First-principles data

| formula | symmetry | theory | result |
|---|---|---|---|
| Pd2Ni2ZrHf2P4 | No. 6 | r2SCAN meta-GGA | average QTAIM charge of Hf 1.79 e; average QTAIM charge of Zr 1.68 e; average QTAIM charge of Ni -0.13 e; average QTAIM charge of Pd -0.40 e; average QTAIM charge of P -1.05 e |
| LaInGeS4 | P21 | r2SCAN+rVV10 shifted to the HSE06 gap | n (E ∥ b, λ = 589 nm) 2.66; RI at 589 nm (vibration direction 32° from a) 2.73; refractive index at 589 nm at 14° to the c axis 2.94 |